Computed values

When Siᵢ migration in titanium mononitride (TiN) [Fm3̄m] is calculated with DFT (r2SCAN), the net atomic charge of Si from Bader analysis, lowest-energy state is 2.98 e, the magnetic moment of Si in the lowest-energy state is 0.0 μB, the relaxation volume in the lowest-energy state is 18.1 Å3 and the d_min(Si-N) in the lowest-energy configuration is 1.72 Å.
We ran DLPNO-CCSD(T)/CBS//B3LYP-D4 plus ωB97M-V/SMD solvation on the aq. reaction producing GeF(GeH₃)₂(SiH₃) + H₂ from HF + GeH(GeH₃)₂(SiH₃) (1 M undissociated species in pure water, implicit solvent only) (remark: checked against only a few measurements; the continuum hydrates HF too weakly) and found that its Gibbs free energy change for the reaction at 25 °C is -12.0 kJ mol⁻¹.
We ran G0W0@r²SCAN + r²SCAN relaxation energies on Ir on Si's site in α-quartz SiO2 [P3221] (remark: spin-orbit coupling matters here, and is left out; less sure for a partly filled d or f shell; an unsure finite-size correction; the carriers may be the host's own; a charge may not be stable; the host's gap may be too narrow; not converged with the cell's size; not checked against measurements) and found that its double donor level (+1/+2) above E_v is 1.18 eV.
When Ge_Ta in a-Ru₅₀Ta₅₀ (average over sites) is calculated with DFT (r2SCAN) (remark: not checked against measurements; a learned potential made the glass; only 1 site gave a value; sites were chosen for an easy hop of the host's atom), the binding energy to a neighboring Ta vacancy (positive = attractive) is 0.42 eV.
We ran rev-vdW-DF2 on r²SCAN+rVV10 geometries on an Pd adatom on substrate-free graphene with a 5/7-ring tilt grain boundary of misorientation 21.8° (remark: not checked against measurements; assumes that the spin changes freely) and found that its through-sheet diffusion barrier from where the atom lands is 6.39 eV.
We ran RPBE + defect scattering theory on interstitial Cl in Ni2Si [Pnma] (remark: not checked against measurements) and found that its direction-averaged residual resistivity per atomic percent in the dilute limit is 34.4 μΩ cm per at.%.
When an O atom (bonded to 1 In and 2 Ga at 1.81 to 2.18 Å) in low-density a-InGaZnO₄ (ρ = 4.75 g/cm³) (defect-free, melt-quenched sample 8) is calculated with DFT (r2SCAN) (remark: such values missed their lab check; a learned potential made the glass), the ¹⁷O C_Q is 5.84 MHz and the asymmetry η_Q of the quadrupole coupling tensor is 0.54.
We ran PBE0-D3(BJ)//ωB97X-D3(BJ) on the gas-phase protolysis WH2Cp2 + HCl → WH2CpCl + CpH (remark: the same calculation in ωB97M-V missed its lab check on activation energies; the saddle lies below the separated products; a far lower saddle may exist) and found that its ΔH‡(298 K) relative to separated reactants on the singlet surface is 100.4 kJ mol⁻¹.